Simulation summary

compound & symmetry & theory & ratio of coherences' conductivity κC to total lattice thermal conductivity at 300 K (Boltzmann equation, HSE06) [%] & ratio of maximum to minimum directional lattice thermal conductivity at 300 K from the Boltzmann transport equation with HSE06 & phonon thermal conductivity κph in the direction where it is lowest, from the Boltzmann equation with HSE06 at 300 K [W m⁻¹ K⁻¹] & average fractional linewidth Γ/ω at T = 300 K from the HSE06 phonon BTE [%] & HSE06 lattice thermal conductivity κ_lat at 300 K, averaged over x, y and z [W m⁻¹ K⁻¹] \\
\hline
Na₃Mg₂SbS₆ & C2/m & Boltzmann equation in the hybrid HSE06 & 14.00 & 1.68 & 1.78 & 2.50 & 2.5 \\